Computed values

Calculations on ZrNi2Si2 (I4/mmm) ((001) biaxial strain, ε_∥ = +2%, ε_⊥ = 0) with HSE06 yield a DOS within ~0.2 eV of E_F of 0.354 states/eV per atom, an energy relative to the unstrained structure of 12.19 meV atom⁻¹ and an average in-plane stress (σ_xx + σ_yy)/2 (tensile > 0) of 6.934 GPa.
Calculations on Sr2WTiO6 (C2/m) (-2.4% axial strain along [100] at fixed cross-section) with r2SCAN-L yield a DOS within ~0.2 eV of E_F of 0.283 states/eV per atom.